## MnSiGe in Fmm2
HSE12s results
remark: doubtful: it includes the strain energy of another functional's geometry
energy of mixing from MnSi2 and MnGe2 in the I4/mmm structure: 80.07 meV/atom